Simulation summary

1. perovskite (SrHfO₃)_8 containing 1 Hf-site Mg and 2 Sr-site La, lowest arrangement found, stress-free, space group P1: r²SCAN+rVV10 (remark: not checked against measurements) ⟨Mg–X⟩ bond length 2.091 Å, shortest bond distance involving magnesium 2.070 Å, ECN of Mg 6, Δr_max(Mg) from the ideal site 0.02 Å, Δr_max(O) from the ideal site 0.54 Å
2. perovskite-type SrTiO₃ co-doped on the Ti sublattice with 1 Mg and 2 Nb per 4 formula units, lowest arrangement found, stress-free, space group P1: r²SCAN+rVV10 (remark: not checked against measurements) ⟨Mg–X⟩ bond length 2.044 Å, shortest bond distance involving magnesium 2.030 Å, ECN of Mg 6, Δr_max(Mg) from the ideal site 0.02 Å, Δr_max(O) from the ideal site 0.28 Å